Relaxed structures from a DFT study of interstitial Ta in Al2O3 (R-3c)

They can include metastable forms, forms that only their symmetry keeps from distorting, and reference structures, such as a clean host or a free molecule. Many lattices were held, and may come from another functional. Learned potentials proposed many of the starting structures, and made any amorphous part.

A supercell with the defect (76 Al, 114 O and 1 Ta atoms, charge -1), relaxed in HSE06:
191
Lattice="4.7596 10.9917 -4.3321 7.1393 -9.6178 -4.3321 -11.8989 -1.374 -4.3321" pbc="T T T"
O -1.55 -2.565 -11.265
Al 0.019 -0.008 -11.041
Al -2.376 -4.032 -10.653
Al 0.059 -2.752 -10.563
Al -2.359 1.367 -10.593
Al 2.375 1.371 -10.595
O 4.008 -1.255 -9.753
O -3.107 5.379 -9.752
O -3.107 -5.406 -9.694
O 1.673 -2.856 -9.705
O -3.287 -0.014 -9.742
O 1.48 0.016 -9.737
O 6.151 0.041 -9.74
O -0.717 1.282 -9.743
O 4.008 1.277 -9.746
O -3.072 2.842 -9.745
O 1.644 2.858 -9.75
O -0.923 4.127 -9.746
O -0.907 -4.15 -9.572
O -0.653 -1.205 -9.624
O -3.253 -2.884 -9.549
Al -4.779 -5.498 -8.892
Al 0.026 -5.527 -8.867
Al -2.357 -1.373 -8.892
Al 2.378 -1.365 -8.888
Al 7.049 -1.341 -8.933
Al -4.703 2.701 -8.9
Al 4.764 2.748 -8.906
Al -0.006 2.752 -8.906
Al -2.395 6.874 -8.912
Al -4.767 -8.249 -8.431
Al 2.38 -4.123 -8.407
Al -4.76 -0.018 -8.412
Al 0.008 0.013 -8.396
Al 4.724 0.027 -8.423
Al -2.384 4.121 -8.431
Al 2.377 4.111 -8.432
Al -4.795 8.238 -8.428
Al -2.375 -4.137 -8.227
Al 9.546 -0.088 -8.148
O 0.857 6.772 -7.771
O -3.838 -9.616 -7.584
O -6.409 -8.358 -7.589
O -1.655 -8.361 -7.583
O -4.046 -6.77 -7.585
O 0.727 -6.775 -7.566
O -6.228 -5.503 -7.585
O 3.296 -5.503 -7.571
O 0.747 -4.251 -7.55
O 5.454 -4.241 -7.578
O -6.421 -2.636 -7.583
O 3.103 -2.635 -7.569
O 7.686 -2.598 -7.585
O -3.841 -1.355 -7.552
O 0.942 -1.363 -7.552
O 5.601 -1.342 -7.573
O -6.412 -0.111 -7.57
O -1.649 -0.099 -7.559
O 3.096 -0.1 -7.575
O -4.011 1.472 -7.586
O 0.732 1.499 -7.578
O 5.468 1.5 -7.573
O 10.267 1.496 -7.56
O -6.171 2.714 -7.572
O 3.293 2.748 -7.587
O 8.069 2.744 -7.574
O -1.455 2.757 -7.585
O -4.008 3.994 -7.56
O 0.722 4.011 -7.587
O 5.501 3.998 -7.596
O -1.681 5.605 -7.596
O 3.113 5.615 -7.642
O -3.848 6.871 -7.581
O -6.429 8.143 -7.582
O -1.659 8.137 -7.579
O -4.039 9.728 -7.588
O -1.456 -5.531 -7.52
O -4.052 -4.258 -7.527
O -1.647 -2.626 -7.534
O 7.779 -0.082 -7.522
O -6.38 5.577 -7.469
Al -0.058 5.484 -6.757
Al -7.144 -6.882 -6.746
Al -2.399 -6.901 -6.735
Al 2.384 -6.883 -6.732
Al -4.782 -2.732 -6.737
Al 0.026 -2.745 -6.736
Al 4.738 -2.747 -6.735
Al -7.131 1.371 -6.735
Al -2.371 1.383 -6.737
Al 2.377 1.384 -6.738
Al 7.12 1.399 -6.72
Al -4.745 5.481 -6.719
Al 4.775 5.458 -6.747
Al -2.396 9.625 -6.739
Al 2.255 6.929 -6.636
Al 2.383 -9.631 -6.265
Al -4.789 -5.496 -6.252
Al 4.747 -5.499 -6.255
Al -7.151 -1.371 -6.251
Al -2.382 -1.344 -6.251
Al -4.754 2.741 -6.251
Al 4.764 2.731 -6.261
Al -9.496 2.752 -6.271
Al 0.005 2.754 -6.261
Al -2.415 6.877 -6.264
Al 0.015 -5.52 -6.241
Al 2.376 -1.364 -6.246
Al 7.072 -1.345 -6.249
Al 7.135 6.856 -6.247
O 1.25 8.266 -5.792
O -3.111 -5.635 -5.461
O -3.318 -2.738 -5.456
O 1.415 5.481 -5.45
O 4.013 -9.747 -5.416
O 1.654 -8.14 -5.416
O 6.417 -8.087 -5.432
O -0.921 -6.883 -5.406
O 3.845 -6.885 -5.416
O 1.659 -5.622 -5.41
O 6.407 -5.585 -5.427
O -5.524 -3.998 -5.437
O -0.715 -4.016 -5.446
O 4.019 -4.014 -5.415
O 1.463 -2.756 -5.421
O 6.188 -2.75 -5.405
O -8.065 -2.744 -5.416
O -10.222 -1.454 -5.445
O -5.503 -1.48 -5.419
O -0.72 -1.483 -5.436
O 4.013 -1.484 -5.4
O -7.867 0.116 -5.411
O -3.112 0.133 -5.427
O 1.649 0.135 -5.426
O 6.379 0.123 -5.383
O -10.435 1.391 -5.422
O -5.678 1.37 -5.411
O -0.915 1.391 -5.437
O 3.834 1.37 -5.414
O -7.86 2.628 -5.4
O -3.108 2.636 -5.413
O 6.422 2.616 -5.412
O 1.657 2.65 -5.421
O -5.472 4.21 -5.376
O -0.751 4.222 -5.42
O 4.052 4.187 -5.448
O 6.349 5.413 -5.421
O -3.313 5.491 -5.411
O 4.36 6.616 -5.427
O -0.802 6.722 -5.425
O 6.417 8.376 -5.438
Al 4.653 8.349 -4.81
Al -2.384 -4.128 -4.743
Al 4.767 -8.29 -4.589
Al 2.379 -4.13 -4.566
Al -9.52 0.004 -4.576
Al -4.753 0.005 -4.573
Al -0.015 0.006 -4.602
Al 4.744 0.001 -4.558
Al -2.399 4.117 -4.57
Al 2.432 4.113 -4.592
Ta 2.484 7.09 -4.333
Al 2.398 -6.882 -4.094
Al -4.779 -2.724 -4.098
Al 0.016 -2.729 -4.106
Al 4.747 -2.75 -4.09
Al -7.14 1.361 -4.09
Al -2.384 1.382 -4.097
Al 2.384 1.378 -4.101
Al -0.063 5.492 -4.103
Al 4.915 5.505 -4.078
O -1.675 -2.829 -3.357
O 3.121 -5.391 -3.263
O 0.933 -4.131 -3.272
O -4.038 -1.218 -3.306
O 0.785 -1.232 -3.334
O -1.456 0.04 -3.311
O 3.305 0.007 -3.253
O -4.035 1.277 -3.256
O 0.737 1.316 -3.272
O -1.649 2.875 -3.257
O 0.94 4.164 -3.253
O 3.235 5.306 -3.254
O 3.112 -2.867 -3.247
O -6.231 0.003 -3.249
O 3.114 2.842 -3.246
Al 2.381 -1.374 -2.417
Al 0.002 2.799 -2.412
Al -2.366 -1.351 -2.322
Al 0.057 0.111 -2.008
O -0.796 -1.22 -1.313
